DFT results

We ran DFT (r2SCAN) on a (010)-oriented In2ZrF6 surface (C2/m) (3.9 Å film) and found that its EA is 2.7 eV.
We ran DFT (PBEsol) on the (11-20) surface of Ba2AuO2I (R-3m) (6.5 Å film) and found that its EA is 2.0 eV.
When a sheet of H2Cd2O3 is calculated with hybrid DFT (HSE06), the EA is 2.2 eV.
We ran HISS on a (001) film of BaCaSn (about 10 Å thick, with Mg for the outermost Ba) and found that its EA is 2.9 eV.
When a sheet of RhPoBr (C2/m) (1 layer) is calculated with r2SCAN+D3(BJ), the EA is 4.0 eV.
We ran DFT (r2SCAN) on the (100) surface of CsAg3Se2 (C2/m) (7.6 Å film) and found that its EA is 3.0 eV.
When a (100)-oriented Pb3S2Se surface (Immm) (8.4 Å film) is calculated with HISS, the EA is 3.1 eV.
When a (100)-oriented Pb3SSe2 surface (P21/m) (14.8 Å film) is calculated with DFT (PBEsol), the EA is 4.2 eV.